First-principles data

Zr_Th in Th2Al2C3 [Pnnm] (1 out of 8) was studied in PET-MAD-S 1.6 (machine-learned potential), where its ΔE_sub equals 0.47 eV.
Within r2SCAN meta-GGA, Sn_In (next to 4 Ga and 8 In) in In6GaBi [P4/mmm] (1 out of 24) (remark: doubtful: the k-mesh, or the interpolation on it, may be too coarse) is found to have a ΔE_sub of 0.48 eV.
Ca_Ta (site 1 of 2) in 4Hb-TaS2 [P63/mmc] (1 out of 12) was studied in N12 (remark: doubtful: it includes the strain energy of another functional's geometry), where its ΔE_sub equals 1.17 eV.
Hf_Ba in Ba2Nb5O9 [P4/mmm] (1 out of 4) was studied in DFT (PBEsol), where its ΔE_sub equals 4.94 eV.
Within HSE06 hybrid DFT, Hf substituting for Ta in TiTa2W3 [P4/mmm] (1 in 8) is found to have a ΔE_sub of 0.97 eV.
Within r2SCAN+D4, Cd substituting for In in InGaAlN3 [Cc] (1 in 6) is found to have a ΔE_sub of 2.53 eV.
Ca_Ba in BaSi2 [P6/mmm] (1 out of 12) was studied in MACE-MPA-0 (machine-learned potential), where its ΔE_sub equals 0.22 eV.
Zn_Cu in RbCu4Se3 [P4/mmm] (1 out of 16) was studied in DFT-LDA (remark: doubtful: it includes the strain energy of another functional's geometry), where its ΔE_sub equals -0.67 eV.
Sb_Bi (site 3 of 3) in Bi3InS6 [Cm] (1 out of 9) was studied in rVV10, where its ΔE_sub equals 0.28 eV.
Bi_Se (site 3 of 3) in Pb4SnS2Se3 [R3m] (1 out of 12) was studied in DFT-LDA (remark: doubtful: it includes the strain energy of another functional's geometry), where its ΔE_sub equals 1.88 eV.
Rh_Pt in Zr2SnPtS8 [P-3m1] (1 out of 4) was studied in rev-vdW-DF2, where its ΔE_sub equals 0.36 eV.
Within DFT (PBEsol), Pb_Si (next to 3 Ge and 1 Sn) in Sn5Ge4Si3 [P3m1] (1 out of 9) is found to have a ΔE_sub of -0.01 eV.